When hcp Ru Σ7 (21-30)[0001] symmetrical tilt grain boundary with C impurity (solute replacing Ru at 0.2 Å from the GB plane, coverage of 1 atom per 0.61 nm²) is calculated with r²SCAN (remark: this method missed its lab check; the solute relaxes over 1 Å off that site), the segregation energy from an interstitial site in bulk Ru (negative if bound) is -0.04 eV.